Computed values

With PBEsol on HSE06 geometries, we obtain for the Se–vacancy complex (Se_As–V_Ga) in zinc-blende gallium(III) arsenide (charge -1, spin 1/2, about Cs symmetry, nucleus: As with 4 Ga at 2.45 to 2.47 Å, 4.16 Å from the atom with the most spin, mean of 2 alike) (remark: probably depends on the cell's size; rough, as it's sensitive to the k-mesh) a quadrupole coupling eQVzz/h of ⁷⁵As of 10.3 MHz.